Calculated properties

Task: estimate the r2SCAN result for an In atom (neighbours O at 2.09, 2.10, 2.20 and 2.25 Å; H at 1.75 Å; nearest metal In at 3.18 Å; 1.75 Å from the defect) at an O vacancy holding one H (charge -1; as H on metal; the missing O was bonded to 4 In; nearest metals In at 1.6 Å, In at 2.0 Å, In at 2.3 Å, In at 2.7 Å and In at 3.8 Å) in a-InGaZnO (In:Ga:Zn = 4:1:1) (remark: not checked against measurements; a learned potential made the glass; it may ionize in a larger cell; metals trap two of the electrons, and in HSE06 such forms are almost never as stable as charge +1; without the cell's charged background, about 0.2 eV higher per unit of positive charge; with the core hole its sign may differ).
Answer: initial-state contribution to the In 1s binding energy shift from the average over In atoms in the defect-free film 0.22 eV and change in the atom's initial-state In 1s binding energy on introducing the defect -0.01 eV

Q: What does r2SCAN give for an In atom (with a share of the trapped electrons; neighbours O at 2.13, 2.16 and 2.22 Å; nearest metal In at 3.09 Å; 1.66 Å from the defect) at an O vacancy (charge 0; the missing O was bonded to 2 In and 2 Zn; nearest metals In at 1.7 Å, In at 2.0 Å, Zn at 2.1 Å, Zn at 2.5 Å and In at 3.6 Å) in indium zinc oxide (amorphous, 1 In per 1 Zn) (remark: not checked against measurements; a learned potential made the glass; with the core hole its sign may differ)?
A: The initial-state contribution to the In 1s binding energy shift from the average over In atoms in the defect-free film is 0.43 eV and the change in the atom's initial-state In 1s binding energy on introducing the defect is 0.03 eV.

Q: What does r2SCAN give for an In atom (bonded to 6 O; 2.60 Å from the defect) at interstitial H (charge -1; as a hydroxyl; nearest metals In at 2.6 Å, In at 2.6 Å, Ga at 2.7 Å, In at 2.7 Å and Ga at 3.0 Å) in a-InGaZnO (In:Ga:Zn = 3:2:1) (remark: not checked against measurements; a learned potential made the glass; it may ionize in a larger cell; metals trap two of the electrons, and in HSE06 such forms are almost never as stable as charge +1; without the cell's charged background, about 0.2 eV higher per unit of positive charge; with the core hole its sign may differ)?
A: The initial-state contribution to the In 1s binding energy shift from the average over In atoms in the defect-free film is -0.23 eV and the change in the atom's initial-state In 1s binding energy on introducing the defect is 0.04 eV.

Q: What does r2SCAN give for an In atom (bonded to 5 O; 3.76 Å from the defect) at interstitial H (charge -1; as a hydroxyl; nearest metals Zn at 2.5 Å, In at 2.8 Å, Zn at 2.9 Å, Zn at 3.1 Å and In at 3.1 Å) in amorphous In-Zn oxide (In:Zn = 1:2) (remark: not checked against measurements; a learned potential made the glass; it may ionize in a larger cell; metals trap two of the electrons, and in HSE06 such forms are almost never as stable as charge +1; without the cell's charged background, about 0.2 eV higher per unit of positive charge; with the core hole its sign may differ)?
A: The initial-state contribution to the In 1s binding energy shift from the average over In atoms in the defect-free film is 0.35 eV and the change in the atom's initial-state In 1s binding energy on introducing the defect is 0.09 eV.

Task: estimate the r2SCAN result for an In atom (bonded to 7 O; to 6 O without the defect; 3.39 Å from the defect) at interstitial H (charge +1; as a hydroxyl; nearest metals Ga at 2.5 Å, In at 2.6 Å, In at 2.8 Å, In at 2.8 Å and In at 3.1 Å) in amorphous In-Ga-Zn oxide (In:Ga:Zn = 2:3:1) (remark: not checked against measurements; a learned potential made the glass; without the cell's charged background, about 0.2 eV higher per unit of positive charge; with the core hole its sign may differ).
Answer: initial-state contribution to the In 1s binding energy shift from the average over In atoms in the defect-free film 0.25 eV and change in the atom's initial-state In 1s binding energy on introducing the defect 0.02 eV

Q: What does r2SCAN give for an In atom (bonded to 5 O; 2.75 Å from the defect) at an O vacancy holding one H (charge +1; as H on metal; the missing O was bonded to 3 In and 1 Ga; nearest metals Ga at 1.8 Å, In at 2.2 Å, In at 2.5 Å, In at 2.8 Å and In at 3.6 Å) in amorphous In-Ga-Zn oxide (In:Ga:Zn = 10:1:1) (remark: not checked against measurements; a learned potential made the glass; the structure isn't a minimum in HSE06; without the cell's charged background, about 0.2 eV higher per unit of positive charge; with the core hole its sign may differ)?
A: The initial-state contribution to the In 1s binding energy shift from the average over In atoms in the defect-free film is 0.55 eV and the change in the atom's initial-state In 1s binding energy on introducing the defect is -0.27 eV.

Q: What does r2SCAN give for an In atom (bonded to 6 O; 3.57 Å from the defect) at interstitial H (charge -1; as H on metal; nearest metals Ga at 1.6 Å, In at 2.6 Å, Ga at 2.7 Å, Zn at 2.7 Å and Ga at 2.8 Å) in a-InGaZnO (In:Ga:Zn = 2:1:1) (remark: not checked against measurements; a learned potential made the glass; usually not the lowest form at this charge; without the cell's charged background, about 0.2 eV higher per unit of positive charge; with the core hole its sign may differ)?
A: The initial-state contribution to the In 1s binding energy shift from the average over In atoms in the defect-free film is -0.16 eV and the change in the atom's initial-state In 1s binding energy on introducing the defect is -0.18 eV.

Task: estimate the r2SCAN result for an In atom (bonded to 6 O; 3.52 Å from the defect) at interstitial H (charge -1; as H on metal; nearest metals Ga at 1.5 Å, Ga at 2.2 Å, Ga at 2.6 Å, Ga at 3.2 Å and Ga at 3.3 Å) in indium gallium oxide (amorphous, 1 In per 5 Ga) (remark: not checked against measurements; a learned potential made the glass; usually not the lowest form at this charge; without the cell's charged background, about 0.2 eV higher per unit of positive charge; with the core hole its sign may differ).
Answer: initial-state contribution to the In 1s binding energy shift from the average over In atoms in the defect-free film -0.06 eV and change in the atom's initial-state In 1s binding energy on introducing the defect 0.03 eV

Task: estimate the r2SCAN result for an In atom (bonded to 5 O; 2.13 Å from the defect) at an O vacancy (charge +2; the missing O was bonded to 2 In and 1 Ga; nearest metals In at 2.1 Å, In at 2.7 Å, Ga at 3.0 Å, Ga at 3.0 Å and Ga at 3.2 Å) in indium gallium oxide (amorphous, 1 In per 1 Ga) (remark: not checked against measurements; a learned potential made the glass; includes a lasting rearrangement of the glass; without the cell's charged background, about 0.2 eV higher per unit of positive charge; with the core hole its sign may differ).
Answer: initial-state contribution to the In 1s binding energy shift from the average over In atoms in the defect-free film 0.13 eV and change in the atom's initial-state In 1s binding energy on introducing the defect -0.03 eV

Task: estimate the r2SCAN result for an In atom (bonded to 5 O; 3.95 Å from the defect) at an O vacancy holding one H (charge -1; as H on metal; the missing O was bonded to 2 In and 1 Zn; nearest metals In at 1.5 Å, In at 1.8 Å, Zn at 2.1 Å, Ga at 3.3 Å and Zn at 3.5 Å) in low-density a-InGaZnO₄ model with ρ = 5.24 g·cm⁻³ (remark: not checked against measurements; a learned potential made the glass; it may ionize in a larger cell; metals trap two of the electrons, and in HSE06 such forms are almost never as stable as charge +1; without the cell's charged background, about 0.2 eV higher per unit of positive charge; with the core hole its sign may differ).
Answer: initial-state contribution to the In 1s binding energy shift from the average over In atoms in the defect-free film 0.03 eV and change in the atom's initial-state In 1s binding energy on introducing the defect 0.06 eV

Task: estimate the r2SCAN result for an In atom (neighbours O at 2.11, 2.13, 2.20, 2.30 and 2.38 Å; H at 1.81 Å; nearest metal In at 3.22 Å; 1.81 Å from the defect) at an O vacancy holding two H (charge 0; as two H on metals; the missing O was bonded to 4 In; nearest metals In at 2.2 Å, In at 2.2 Å, In at 2.2 Å, In at 2.4 Å and In at 3.7 Å) in indium gallium oxide (amorphous, 3 In per 1 Ga) (remark: not checked against measurements; a learned potential made the glass; with the core hole its sign may differ).
Answer: initial-state contribution to the In 1s binding energy shift from the average over In atoms in the defect-free film 0.23 eV and change in the atom's initial-state In 1s binding energy on introducing the defect 0.14 eV

Q: What does r2SCAN give for an In atom (bonded to 6 O; 2.62 Å from the defect) at interstitial H (charge +1; as a hydroxyl; nearest metals In at 2.6 Å, In at 2.6 Å, In at 2.6 Å, In at 2.8 Å and Zn at 2.8 Å) in indium zinc oxide (amorphous, 5 In per 1 Zn) (remark: not checked against measurements; a learned potential made the glass; includes a lasting rearrangement of the glass; without the cell's charged background, about 0.2 eV higher per unit of positive charge; with the core hole its sign may differ)?
A: The initial-state contribution to the In 1s binding energy shift from the average over In atoms in the defect-free film is 0.04 eV and the change in the atom's initial-state In 1s binding energy on introducing the defect is -0.12 eV.

Task: estimate the r2SCAN result for an In atom (neighbours O at 2.08, 2.11, 2.17, 2.18, 2.26 and 2.28 Å; nearest metal In at 3.09 Å; 2.71 Å from the defect) at interstitial H (charge +1; as a hydroxyl; nearest metals In at 2.7 Å, In at 2.8 Å, Zn at 2.9 Å, Zn at 2.9 Å and Ga at 3.1 Å) in a-InGaZnO (In:Ga:Zn = 1:1:2) (remark: not checked against measurements; a learned potential made the glass; without the cell's charged background, about 0.2 eV higher per unit of positive charge; with the core hole its sign may differ).
Answer: initial-state contribution to the In 1s binding energy shift from the average over In atoms in the defect-free film -0.31 eV and change in the atom's initial-state In 1s binding energy on introducing the defect -0.10 eV

Task: estimate the r2SCAN result for an In atom (with a share of the trapped electrons; neighbours O at 2.10, 2.15 and 2.17 Å; nearest metal In at 2.78 Å; 1.88 Å from the defect) at an O vacancy holding one H (charge -1; as H on metal; the missing O was bonded to 3 In; nearest metals In at 1.7 Å, In at 1.9 Å, In at 2.2 Å, In at 3.3 Å and In at 3.7 Å) in amorphous In-Zn oxide (In:Zn = 2:1) (remark: not checked against measurements; a learned potential made the glass; it may ionize in a larger cell; metals trap two of the electrons, and in HSE06 such forms are almost never as stable as charge +1; without the cell's charged background, about 0.2 eV higher per unit of positive charge; with the core hole its sign may differ).
Answer: initial-state contribution to the In 1s binding energy shift from the average over In atoms in the defect-free film 0.40 eV and change in the atom's initial-state In 1s binding energy on introducing the defect 0.15 eV

Q: What does r2SCAN give for an In atom (bonded to 4 O; to 5 O without the defect; 3.61 Å from the defect) at an O vacancy holding one H (charge -1; as H on metal; the missing O was bonded to 3 In; nearest metals In at 1.7 Å, In at 1.9 Å, In at 2.2 Å, In at 3.3 Å and In at 3.7 Å) in amorphous In₂O₃ (a-In₂O₃) (remark: not checked against measurements; a learned potential made the glass; the structure isn't a minimum in HSE06; it may ionize in a larger cell; metals trap two of the electrons, and in HSE06 such forms are almost never as stable as charge +1; without the cell's charged background, about 0.2 eV higher per unit of positive charge; with the core hole its sign may differ)?
A: The initial-state contribution to the In 1s binding energy shift from the average over In atoms in the defect-free film is 0.38 eV and the change in the atom's initial-state In 1s binding energy on introducing the defect is 0.17 eV.

Task: estimate the r2SCAN result for an In atom (bonded to 5 O; 3.57 Å from the defect) at interstitial H (charge -1; as H on metal; nearest metals Ga at 1.8 Å, In at 1.9 Å, Zn at 3.0 Å, In at 3.4 Å and In at 3.4 Å) in a-InGaZnO (In:Ga:Zn = 3:1:1) (remark: not checked against measurements; a learned potential made the glass; usually not the lowest form at this charge; without the cell's charged background, about 0.2 eV higher per unit of positive charge; with the core hole its sign may differ).
Answer: initial-state contribution to the In 1s binding energy shift from the average over In atoms in the defect-free film -0.05 eV and change in the atom's initial-state In 1s binding energy on introducing the defect -0.04 eV

Task: estimate the r2SCAN result for an In atom (bonded to 5 O; to 4 O without the defect; 2.91 Å from the defect) at interstitial H (charge -1; as a hydroxyl; nearest metals Zn at 2.4 Å, Zn at 2.4 Å, In at 2.6 Å, Zn at 2.7 Å and In at 2.9 Å) in indium zinc oxide (amorphous, 1 In per 5 Zn) (remark: not checked against measurements; a learned potential made the glass; it may ionize in a larger cell; metals trap two of the electrons, and in HSE06 such forms are almost never as stable as charge +1; without the cell's charged background, about 0.2 eV higher per unit of positive charge; with the core hole its sign may differ).
Answer: initial-state contribution to the In 1s binding energy shift from the average over In atoms in the defect-free film 0.15 eV and change in the atom's initial-state In 1s binding energy on introducing the defect -0.18 eV

Q: What does r2SCAN give for an In atom (bonded to 5 O; 3.29 Å from the defect) at an O vacancy holding one H (charge +1; as H on metal; the missing O was bonded to 2 Ga; nearest metals Ga at 1.8 Å, Ga at 2.0 Å, Ga at 2.7 Å, In at 3.3 Å and In at 3.6 Å) in indium gallium oxide (amorphous, 1 In per 2 Ga) (remark: not checked against measurements; a learned potential made the glass; without the cell's charged background, about 0.2 eV higher per unit of positive charge; with the core hole its sign may differ)?
A: The initial-state contribution to the In 1s binding energy shift from the average over In atoms in the defect-free film is 0.41 eV and the change in the atom's initial-state In 1s binding energy on introducing the defect is -0.01 eV.

Q: What does r2SCAN give for an In atom (bonded to 5 O and 1 H; to 6 O without the defect; 2.31 Å from the defect) at an O vacancy holding one H (charge +1; as H on metal; the missing O was bonded to 4 In; nearest metals In at 2.1 Å, In at 2.1 Å, In at 2.4 Å, In at 2.5 Å and Ga at 3.4 Å) in amorphous In-Ga oxide (In:Ga = 2:1) (remark: not checked against measurements; a learned potential made the glass; without the cell's charged background, about 0.2 eV higher per unit of positive charge; with the core hole its sign may differ)?
A: The initial-state contribution to the In 1s binding energy shift from the average over In atoms in the defect-free film is 0.20 eV and the change in the atom's initial-state In 1s binding energy on introducing the defect is 0.56 eV.

Q: What does r2SCAN give for an In atom (with a share of the trapped electrons; neighbours O at 2.11, 2.16, 2.22, 2.34 and 2.42 Å; nearest metal In at 2.90 Å; 2.87 Å from the defect) at interstitial H (charge -1; as a hydroxyl; nearest metals Zn at 2.3 Å, Zn at 2.4 Å, Zn at 2.5 Å, In at 2.9 Å and Zn at 2.9 Å) in amorphous In-Ga-Zn oxide (In:Ga:Zn = 5:1:6) (remark: not checked against measurements; a learned potential made the glass; it may ionize in a larger cell; metals trap two of the electrons, and in HSE06 such forms are almost never as stable as charge +1; includes a lasting rearrangement of the glass; without the cell's charged background, about 0.2 eV higher per unit of positive charge; with the core hole its sign may differ)?
A: The initial-state contribution to the In 1s binding energy shift from the average over In atoms in the defect-free film is 0.10 eV and the change in the atom's initial-state In 1s binding energy on introducing the defect is -0.32 eV.

Task: estimate the r2SCAN result for an In atom (bonded to 5 O; 3.37 Å from the defect) at an O vacancy (charge 0; the missing O was bonded to 1 In and 2 Zn; nearest metals Zn at 1.8 Å, In at 1.8 Å, Zn at 1.8 Å, In at 3.4 Å and In at 3.4 Å) in a-InGaZnO (In:Ga:Zn = 1:3:2) (remark: not checked against measurements; a learned potential made the glass; with the core hole its sign may differ).
Answer: initial-state contribution to the In 1s binding energy shift from the average over In atoms in the defect-free film 0.09 eV and change in the atom's initial-state In 1s binding energy on introducing the defect 0.05 eV